First-principles data

Formula & Space group & Method & Result \\
\hline
Y6InGa2 & Immm & DFT-r2SCAN & ε$_{1}$ at 633 nm -2.6; imaginary permittivity ε″ at 633 nm 16 \\
YIrZn11 & C2/m & DFT-r2SCAN & E$_{form}$ -0.27 eV/atom \\
KLiPuS3 & Cmcm & DFT-r2SCAN & net magnetic moment μ 0.67 μ_B/atom \\
Li$_{6}$CuF$_{12}$ & R$\bar{3}$, rhombohedral & DFT-r2SCAN & mean Bader charge on lithium atoms 0.92 e; mean Bader charge on copper atoms 1.88 e; mean Bader charge on fluorine atoms -0.62 e \\
Ag$_{2}$MgTiSe$_{4}$ & I$\bar{4}$, tetragonal & r²SCAN+rVV10 shifted to the HSE06 gap & calculated excess of the optical onset over the energy gap 0.37 eV; direct optical absorption onset E$_{onset}$ at 10 μm⁻¹ 2.54 eV; direct-transition absorption coefficient α(589 nm) 0.00 per μm; photovoltaic efficiency limit of a 0.5 μm film from direct optical transitions 11.7 % \\
Nb3Zn3C & Fd-3m & DFT-r2SCAN & unscreened free-carrier plasma energy ħω_p 1.72 eV; position of the lowest plasmon resonance 16.90 eV; absorptance averaged over the solar spectrum in the opaque limit 45 %; visible transmittance T$_{vis}$ at a film thickness of 10 nm 22 %; mean imaginary part of the interband dielectric function from 800 to 2500 nm 42 \\
hexagonal chlorapatite Ca$_{5}$(PO$_{4}$)$_{3}$Cl & - & DFT-r2SCAN & ⟨V$_{Bader}$⟩(Ca) 12.0 Å³; ⟨V$_{Bader}$⟩(P) 2.8 Å³; ⟨V$_{Bader}$⟩(O) 14.8 Å³; ⟨V$_{Bader}$⟩(Cl) 26.7 Å³ \\
BaFe2Al3 & Cmcm & DFT-r2SCAN & calculated VBM–CBM gap 0.00 eV \\
SrMgIn2 & Cmcm & DFT-r2SCAN & plasma energy 3.94 eV; Fermi velocity v$_{F}$ (rms) 6.42 ×10⁵ m/s; product of electrical resistivity ρ and carrier mean free path λ 21.1 ×10⁻¹⁶ Ω m²; minimum plasma frequency 3.56 eV; largest principal plasma frequency 4.37 eV; ρλ product along the best axis 17.8 ×10⁻¹⁶ Ω m² \\
PdSnTe & Pca2$_{1}$, orthorhombic & DFT-r2SCAN & imaginary part of the dielectric constant due to interband transitions at 0.5 eV 14; imaginary part of the dielectric constant due to interband transitions at 0.75 eV 25; imaginary part of the dielectric constant due to interband transitions at 1 eV 29; imaginary part of the dielectric constant due to interband transitions at 1.25 eV 30; imaginary part of the dielectric constant due to interband transitions at 1.5 eV 34; imaginary part of the dielectric constant due to interband transitions at 2 eV 32 \\
Ti$_{10}$Ge$_{7}$ & P$\bar{3}$1m, trigonal & DFT-r2SCAN & titanium 3d density of states at the Fermi energy per eV per titanium atom 0.79; germanium 4s density of states at the Fermi energy per eV per germanium atom 0.003; germanium 4p density of states at the Fermi energy per eV per germanium atom 0.068 \\
C12H10Cl2HgN2O4 & P-1 & r²SCAN+rVV10 shifted to the HSE06 gap & n(0) 1.82; ion-clamped dielectric constant 3.32; real part of the complex refractive index at 589 nm 1.87; static electronic birefringence 0.361; Δn at 589 nm 0.403; Abbe coefficient 22 \\
CaCoRuC$_{2}$ & I$\bar{4}$m2, tetragonal & DFT-r2SCAN & ratio of absorption cross-section to particle volume for a small sphere suspended in water at wavelengths of 400 to 700 nm 15 μm²/μm³; ratio of absorption cross-section to particle volume for a small sphere suspended in water at wavelengths of 700 to 1350 nm 8.1 μm²/μm³ \\
C$_{9}$H$_{5}$ClN$_{2}$OS & P$\bar{1}$, triclinic & r²SCAN+rVV10 shifted to the HSE06 gap & n(0) 1.84; ion-clamped dielectric constant 3.40; real part of the complex refractive index at 589 nm 1.90; static electronic birefringence 0.428; Δn at 589 nm 0.499; Abbe coefficient 20 \\
Ce$_{5}$O$_{4}$N & I4/m, tetragonal & DFT-r2SCAN & net magnetic moment μ 0.00 μ_B/atom \\
dimanganese nitride & C2/m, monoclinic & DFT-r2SCAN & Fermi-level density of states 0.30 per eV per atom \\